Simulation summary

At the r2SCAN+rVV10 level, the band of the torsion of OH bonded to Ga (mixed with the skeletal bend at Si bonded to four O; Ga-O stretch of O bonded to Ga and Si; 2 modes per cell) at the reacting site after the step O-H* + Si(OEt)4 → O-Si(OEt)3* + EtOH on a-InGaZnO$_{4}$ surface at a coverage of 6.9 OH/nm² (cell area 1.2 nm²) (remark: such values missed their lab check in r2SCAN+rVV10; one small patch, and a learned potential made the glass; the product may have lower forms) shows a harmonic vibrational frequency (intensity-weighted average) of 574 cm⁻¹ and a harmonic frequency with H replaced by D of 507 cm⁻¹.

At the harmonic transition-state theory on r2SCAN+rVV10//rev-vdW-DF2 level, HI* → H* + I* on NiSi(111) (Ni/Si-terminated) with 6.0 I/nm² preadsorbed (surface cell area 1.16 nm²) (remark: the same calculation in rev-vdW-DF2 missed its lab check on clean surfaces' barriers) shows a log10 of the unblocked reaction probability per gas-surface encounter at 300 °C (no blocking by the layer) of -5.8.

At the RPBE level, diffusion of the W vacancy along the (103)[010] symmetric tilt grain boundary in C11b WSi2 (remark: not checked against measurements) shows a barrier height for diffusive migration along [010] of 4.05 eV, a barrier height for diffusive migration along [$\bar{3}$01] of 6.46 eV, a lowest-direction migration energy relative to bulk of -1.69 eV and a migration barrier in the easiest direction minus the bulk's, plus the segregation energy of -2.47 eV.

At the HISS level, N-site Sb in w-AlN (total magnetic moment 0 μB for q = +6 and 1 μB for q = +5) (remark: one charge is never the lowest (negative U); an unsure charge correction) shows a ΔQ in the one-dimensional configuration coordinate diagram (+6/+5) of 2.96 amu^½ Å and a largest atom displacement on changing charge state, +6/+5 of 0.22 angstrom.